Computed values

crystal	case	theory	O 2p share of the extra electron's orbital in the fragmented anion [%]	S 3p share of the extra electron's orbital in the fragmented anion [%]	S 3s share of the extra electron's orbital in the fragmented anion [%]	share of the extra electron's orbital in the fragmented anion that lies outside the free atoms' occupied shells [%]	root-mean-square radius of the extra electron's orbital in the fragmented anion [Å]
gaseous FSO3H	name: fluorosulfonic acid	ωB97M-V//ωB97X-D3(BJ)	55	19	16	10	1.6